Computed values

vdW-DF2 predicts that rhombohedral AuNi₂IO₆ (space group R3) (at the lattice parameters of AgNi₂IO₆) (remark: doubtful: the cells may be in different spin or electronic states, so their differences needn't come from the stated change) has a maximum local spin moment of 1.348 μ_B.
r²SCAN gives hexagonal CmCl₃ (space group P6₃/m) a maximum local spin moment of 6.779 μ_B.
HISS predicts that rhombohedral Mn₂CrGeS₆ (space group R3) has a maximum local spin moment of 3.943 μ_B.
r²SCAN predicts that CoAl2SeO8 (space group Cmmm) has a maximum local spin moment of 0.714 μ_B.